We ran HSE06 on r²SCAN geometries on an O atom (bonded to 2 In and 1 Ga; 2.40 Å from the defect) at interstitial H (charge -1; as H on metal; nearest metals Ga at 1.5 Å, In at 3.0 Å, Ga at 3.2 Å, Ga at 3.4 Å and Ga at 3.5 Å) in low-density a-InGaZnO4 model with ρ = 4.75 g·cm⁻³ (remark: such values missed their lab check; a learned potential made the glass; usually not the lowest form at this charge) and found that its ¹⁷O quadrupole coupling constant (C_Q) is 3.68 MHz.
When adsorbed cyclo-C(CH2CH3)CH2CH2CH2CH2 on the (10-15) surface of ruthenium is calculated with rev-vdW-DF2, the d_min(C–Ru), adsorbate C to surface Ru is 2.14 Å, the d_min(H–Ru), adsorbate H to surface Ru is 1.83 Å, the max. C-C bond length (adsorbate) is 1.54 Å and the d(C–H) in the adsorbate is 1.23 Å.